| compound | space group | case | method | remark | result |
|---|---|---|---|---|---|
| Cu2AgZn | Pm | - | PBEsol | - | density 9.409 g/cm³; mean distance to the nearest neighbour 2.585 Å; lattice constant a 2.717 Å; lattice constant b 4.305 Å; lattice constant c 4.531 Å; β of the conventional cell 90.40 ° |
| Sc2RhZn | P4/mmm | - | PET-MAD-S 1.6 (machine-learned potential) | - | bulk modulus 98 GPa |
| InGaAlSb3 | Cm | - | r2SCAN | - | theoretical smallest direct gap 0.668 eV |
| ordered SiSe0.5S1.5 | #5 | - | PBEsol+D3(BJ) | - | mean electron effective mass 0.43 m_e |
| InGa2AlSb4 | I-42m | - | HSE06 | - | formation energy -0.24 eV/atom |
| SrRhGa | P4/nmm | +1.5% biaxial strain in the (001) plane | HISS | without LO-TO splitting | highest zone-center phonon frequency 227 cm-1 |
| ordered Mg0.5Cd0.5S0.25Te0.75 | #8 | - | HSE06 | - | volume 31.6 Å³/atom |
| CdCuO2 (cadmium copper oxide) | #122 | - | r2SCAN | without LO-TO splitting | highest zone-center phonon frequency 457 cm-1 |